crystal	case	functional	remark	magnitude of the vacuum-level step across the film [eV]
a free-standing (101) film of 8 cation layers cut from tetragonal (P42/nmc) HfO2	indexed on a 3.6 × 3.6 × 5.2 Å cell, with 4 × (O replaced by 2 F) on each face per 45 Å² cell	LDA on r2SCAN+rVV10 geometries	not checked against measurements; it may have no barrier to the lower form; only metastable	0.04